Computed values

PET-OMAD-S (machine-learned potential) run on GeSi₃ in P2/m, No. 10 finished: Debye temperature ΘD from the average sound velocity = 469.2 K
WC run on Nb₅Mo₃ in P4/mmm, No. 123, P = 6 GPa finished: volume = 16.2 Å³ per atom
GGA-PBEsol run on NaGaSe2 in I4/mcm finished: volume = 22.4 Å³ per atom
PET-OMat-S (machine-learned potential) run on CaNi₂Ga in R3̄m, No. 166 finished: volume = 18.0 Å³ per atom